Computed values

At the r2SCAN+rVV10 level, the band of the rock of CH3 bonded to Si (mixed with the motion of the slab's own bonds; the higher in wavenumber of 2 such; 10 modes per cell) on amorphous SiO2 with 4.1 Si-CH3 per nm² (1.5 nm² surface cell) (remark: such values missed their lab check in r2SCAN+rVV10; one small patch, and a learned potential made the glass; less sure, as it couples to atoms that were held) shows an ω_harm (intensity-weighted mean) of 816 cm^-1 and a harmonic frequency ω of the deuterated analog (D for H) of 705 cm^-1.